DFT results

* GaIr2W(110) (space group P4/mmm), 10.0 Å thick: DFT (r2SCAN) calculated band-gap energy 0.00 eV
* Sc2InSe (space group R-3m): DFT (r2SCAN) a 3.686 angstrom, c lattice constant 22.85 angstrom
* Ag3Au8Ga2 (space group Cmmm), neutral Ag vacancy (V_Ag) (12-fold site), supercell of 26 atoms: DFT (r2SCAN) DOS within ~0.4 eV of EF 0.302 states/eV per atom
* ordered Sn0.1875Si0.8125 (space group Cm): DFT (r2SCAN) a 26.13 angstrom, length of lattice vector b 3.992 angstrom, c lattice constant 6.930 angstrom
* Al2Ba2Zn (space group C2/m), Hg-on-Zn substitution (Hg_Zn), substitution level 1/7: DFT-LDA (remark: doubtful: it includes the strain energy of another functional's geometry) substitutional energy -0.54 eV
* Hf2PtSe3Te3 (space group Cm), nanosheet, layer count 1: HSE12s (remark: doubtful: the cells may differ in a second way, such as a distortion that only some of them made, so their differences needn't come from the stated change) calculated smallest direct gap 0.902 eV
* Au2In2Sn (space group P-3m1): DFT (PBEsol) (remark: without LO-TO splitting) highest phonon wavenumber at q = 0 (without LO–TO splitting) 134 cm-1
* S4Se4Sn3Ti (space group Pm), Sb-on-Sn substitution (Sb_Sn) (site 3 of 3), substitution level 1/6: HSE06+D3(BJ) substitutional energy 0.99 eV
* FInO4W (space group C2/m): DFT (r2SCAN) calculated largest spacing between adjacent energy levels near the Fermi level 5.031 eV, calculated gap between the highest occupied and lowest unoccupied levels 5.031 eV
* tetragonal zircon BVO, Zr-on-Bi substitution (Zr_Bi), substitution level 1/6: DFT (PBEsol) a 7.210 angstrom, c lattice constant 6.368 angstrom, doped-site bond distance d_avg, averaged over the 8 nearest neighbours 2.256 angstrom, volume change per atom -3.116 %
* bismuth oxyselenide(001) (space group C2/c), 11.5 Å thick: hybrid DFT (HSE06) calculated band-gap energy 2.63 eV
* Mg2La3In (space group C2/m), Tl substituting for In, 1 in 4: DFT (r2SCAN) DOS within ~0.4 eV of EF 0.922 states/eV per atom
* Ni2Pt2W(110) (space group C2/m), 9.5 Å thick: r2SCAN+rVV10 DOS within ~0.2 eV of EF 0.803 states/eV per atom
* In2La2NiPt3(11-20) (space group P3m1), 6.9 Å thick: hybrid DFT (HSE06) DOS within ~0.2 eV of EF 0.411 states/eV per atom
* GeSnTe3 (space group Ima2): DFT (PBEsol) Debye temperature from elastic constants 164.9 K
* titanium orthosilicate (space group P6_3mc): LAK (remark: doubtful: it includes the strain energy of another functional's geometry) formation energy from the elements -3.14 eV per atom
* Hf2Zr2Ti3N7 (space group R3m), Pb substituting for Ti (site 3 of 3), 11.1% Pb: DFT (r2SCAN) DOS within ~0.4 eV of EF 0.340 states/eV per atom
* In2HgTe2 (space group P-1): hybrid DFT (HSE06) DOS within ~0.4 eV of EF 0.310 states/eV per atom
* AuBa6Ni(10-10) (space group P-31c), 13.3 Å thick: hybrid DFT (HSE06) DOS within ~0.2 eV of EF 0.714 states/eV per atom
* Hf2Mo3Si4 (space group P21/c): vdW-DF3-opt2 DOS within ~0.4 eV of EF 0.560 states/eV per atom
* Sc5Ge3 (space group Fmmm), Mo substituting for Sc (14-fold site), 1 in 20: hybrid DFT (HSE06) substitutional energy 0.86 eV
* GeP2Se3Y6 (space group P-1), neutral Se vacancy (V_Se) (site 1 of 2), 36-atom supercell, referenced to the pure elements: DFT-LDA (remark: doubtful: it includes the strain energy of another functional's geometry) ΔEf 4.68 eV
* AsHgSb(11-20) (space group R3m), 9.7 Å thick: TM E_vac − E_VBM 4.29 eV
* Pt2S2Se4Sn (space group C2/m), nanosheet, layer count 1: rVV10 CBM depth below vacuum 4.68 eV
* NTi3Zn3 (space group Fd-3m), Hf-on-Ti substitution (Hf_Ti), substitution level 1/12: DFT (r2SCAN) a 11.45 angstrom, doped-site bond distance d_avg, averaged over the 2 nearest neighbours 2.196 angstrom, volume change per atom 1.371 %
* AuGaHf4N2(11-20) (space group P-6m2), 8.0 Å thick: vdW-DF2 (remark: doubtful: it includes the strain energy of another functional's geometry) surface energy 1.55 J m-2
* Ti3V (space group Cmcm), (110) surface, 10.8 Å film: PET-MAD-S 1.6 (machine-learned potential) surface energy 2.26 J m-2
* CGe3Si (space group Cm): optB88-vdW DOS within ~0.4 eV of EF 0.051 states/eV per atom
* Nb2WMoSe8 (space group P-6m2), neutral F interstitial, 36-atom cell, from the pure elements: PET-MAD-S 1.6 (machine-learned potential) (remark: doubtful: it includes the strain energy of another functional's geometry) ΔEf -0.66 eV
* La2Rh3Zn (space group R-3m): HSE03 DOS within ~0.4 eV of EF 0.386 states/eV per atom
* cobalt tellurite(001) (space group Pnma), 10.5 Å thick: DFT (r2SCAN) (remark: not the ground state) net magnetization 0.60 μ_B/atom
* FeNiPt2(100) (space group I-4m2), 9.3 Å thick: DFT (r2SCAN) DOS within ~0.2 eV of EF 0.794 states/eV per atom, spin polarization ratio near the Fermi energy -53.81 %, maximum local spin moment 3.452 μ_B